First-principles data

Q: What does RPBE ΔSCF on r²SCAN+rVV10 geometries give for a surface Cu atom (bonded to 9 Cu, and to P of the adsorbate; 0.1 Å above the adsorbate-free surface's top heavy atom) beside reacted PCl3 (split into P (on Cu) and 3 × Cl (on Cu)) on bare Cu(111) (coverage 1.14 per nm²) (remark: its lab check passed, but had no case like this; other products may be lower)?
A: The Cu 2p3/2 binding energy (referenced to the Fermi level, calibrated to one measured line) is 932.71 eV and the Cu 2p3/2 binding energy shift relative to the substrate peak is -0.10 eV.